First-principles data

monoclinic RbK₅Br₆ (space group No. 8) by LDA -> enthalpy of mixing ΔH_mix from the R3m end members RbBr and KBr 0.833 meV per atom
trigonal Nb₃TaMg₈O₁₈ (space group No. 143) by HSE06 -> volume per atom 10.7 Å3/atom
orthorhombic InMnHfS₃ (space group No. 63), neutral V_{In} defect, 36-atom cell by PBEsol (remark: not the ground state) -> density of states within about 0.4 eV of the Fermi energy 0.420 states/eV per atom, spin polarization near the Fermi level -44.21 %, total magnetic moment per cell 22.72 μB, largest atomic spin magnetic moment 3.448 μB
rhombohedral Ti₂LaCaO₆ (space group No. 155), neutral V_{Ti} defect, 40-atom cell, from the pure elements by LDA (remark: doubtful: it includes the strain energy of another functional's geometry) -> E_form 4.74 eV